{"formula": "CaMn₃Al₉", "sg": "C2/m", "xc": "r2SCAN", "V_zz at the Ca nucleus [×10²¹ V/m²]": 1.16, "EFG asymmetry parameter η at the Ca site": 0.43, "abs(C_Q) for Ca [MHz]": 1.15, "highest nuclear quadrupole resonance frequency of calcium [MHz]": 0.241}
{"formula": "Ca₃Fe₄Si₄", "sg": "I4̄3m", "xc": "r2SCAN", "V_zz at the Si nucleus [×10²¹ V/m²]": -4.59, "EFG asymmetry parameter η at the Si site": 0.00}
{"formula": "Pu₄PI₅", "sg": "C2/m", "xc": "r2SCAN+U", "V_zz at the P nucleus [×10²¹ V/m²]": 0.48, "EFG asymmetry parameter η at the P site": 0.71}
{"formula": "Ta₃Co₃C", "sg": "Fd3̄m", "xc": "r2SCAN", "V_zz at the Ta nucleus [×10²¹ V/m²]": -25.7, "EFG asymmetry parameter η at the Ta site": 0.22, "abs(C_Q) for Ta [MHz]": 1973, "highest nuclear quadrupole resonance frequency of tantalum [MHz]": 421, "V_zz at the C nucleus [×10²¹ V/m²]": -0.24, "EFG asymmetry parameter η at the C site": 0.00}
{"formula": "Mg2SeS", "sg": "P-4m2", "xc": "r2SCAN", "V_zz at the S nucleus [×10²¹ V/m²]": -1.26, "EFG asymmetry parameter η at the S site": 0.00, "abs(C_Q) for S [MHz]": 2.11, "highest nuclear quadrupole resonance frequency of sulfur [MHz]": 1.06}
{"formula": "Zr₂Pt₉Cu", "sg": "P4/mmm", "xc": "r2SCAN", "V_zz at the Zr nucleus [×10²¹ V/m²]": -0.51, "EFG asymmetry parameter η at the Zr site": 0.00, "abs(C_Q) for Zr [MHz]": 2.19, "highest nuclear quadrupole resonance frequency of zirconium [MHz]": 0.657, "V_zz at the Cu nucleus [×10²¹ V/m²]": 1.17, "EFG asymmetry parameter η at the Cu site": 0.00}
{"formula": "CsCuZrTeS₂", "sg": "Cmcm", "xc": "r2SCAN+rVV10", "V_zz at the Te nucleus [×10²¹ V/m²]": -2.09, "EFG asymmetry parameter η at the Te site": 0.89, "V_zz at the S nucleus [×10²¹ V/m²]": 3.65, "EFG asymmetry parameter η at the S site": 0.63, "abs(C_Q) for S [MHz]": 6.13, "highest nuclear quadrupole resonance frequency of sulfur [MHz]": 3.26}
{"formula": "La4Zn2Al", "sg": "R-3m", "xc": "r2SCAN", "V_zz at the Zn nucleus [×10²¹ V/m²]": -0.97, "EFG asymmetry parameter η at the Zn site": 0.00, "abs(C_Q) for Zn [MHz]": 2.86, "highest nuclear quadrupole resonance frequency of zinc [MHz]": 0.858, "V_zz at the Al nucleus [×10²¹ V/m²]": -0.74, "EFG asymmetry parameter η at the Al site": 0.00}
{"formula": "BiCoS2", "sg": "R-3m", "xc": "r2SCAN", "V_zz at the Bi nucleus [×10²¹ V/m²]": 60.8, "EFG asymmetry parameter η at the Bi site": 0.00, "abs(C_Q) for Bi [MHz]": 621, "highest nuclear quadrupole resonance frequency of bismuth [MHz]": 103, "V_zz at the Co nucleus [×10²¹ V/m²]": 2.57, "EFG asymmetry parameter η at the Co site": 0.00}
{"formula": "BaHg₂F₈", "sg": "I422", "xc": "r2SCAN", "V_zz at the Ba nucleus [×10²¹ V/m²]": -10.5, "EFG asymmetry parameter η at the Ba site": 0.00, "abs(C_Q) for Ba [MHz]": 59.9, "highest nuclear quadrupole resonance frequency of barium [MHz]": 29.9, "V_zz at the F nucleus [×10²¹ V/m²]": 18.3, "EFG asymmetry parameter η at the F site": 0.12}
{"formula": "Nb₃SeI₆Cl", "sg": "P3m1", "xc": "r2SCAN+rVV10", "V_zz at the Nb nucleus [×10²¹ V/m²]": -6.95, "EFG asymmetry parameter η at the Nb site": 0.02, "abs(C_Q) for Nb [MHz]": 53.7, "highest nuclear quadrupole resonance frequency of niobium [MHz]": 8.96, "V_zz at the Se nucleus [×10²¹ V/m²]": -3.01, "EFG asymmetry parameter η at the Se site": 0.00}
{"formula": "NbV6Mo5", "sg": "Cmmm", "xc": "r2SCAN", "V_zz at the Nb nucleus [×10²¹ V/m²]": -0.94, "EFG asymmetry parameter η at the Nb site": 0.24, "abs(C_Q) for Nb [MHz]": 7.31, "highest nuclear quadrupole resonance frequency of niobium [MHz]": 1.21}